* orthorhombic Au2O7Se2 in Pba2, S on the O site, lattice site 2a (0 0 0.69), host decomposition products as atomic reservoirs: r2SCAN+rVV10 with HSE06 band edges (remark: further charges may be stable) formation energy with Fermi level at valence band top (charge +2) 3.67 eV, formation energy with Fermi level at valence band top (charge 0) 4.80 eV
* monoclinic rubidium diuranate in P21/c, (001) facet, terminated by half a layer of O over O and O: DFT (r2SCAN) outer atoms move out from slab middle (O) -0.53 Å
* rhombohedral rhodium trifluoride in R-3c, F vacancy: hybrid DFT (HSE06) transition level above valence band (+1/0) 0.89 eV, transition level below conduction band (+1/0) 2.25 eV, transition level above valence band (0/-1) 2.11 eV, transition level below conduction band (0/-1) 1.04 eV
* MgSnP2 in I-42d: DFT (r2SCAN) nearest neighbours (Sn–P) 2.52 Å, nearest neighbours (Mg–P) 2.55 Å
* α-alumina in R-3c, Hf on the Al site: DFT (r2SCAN) (remark: some electrons of Hf_Al(-2) may be the host's own) transition level above valence band (-1/-2) 7.19 eV
* Ba4Ti3O10 in I4/mmm, (001) surface, ending in BaO over TiO2: DFT (r2SCAN) surface energy 0.39 J/m2
* orthorhombic Al4GaSb5 in Imm2, (110) facet, terminated by half a layer of Ga over Sb: r2SCAN+rVV10 empty surface states below conduction bottom 0.59 eV, tensile surface stress averaged over directions 1.5 N/m
* tetragonal CdSe4Zn3 in P-4m2, native Zn interstitial: hybrid DFT (HSE06) (remark: further charges may be stable) transition level above valence band (+2/0) 1.88 eV, transition level below conduction band (+2/0) 0.23 eV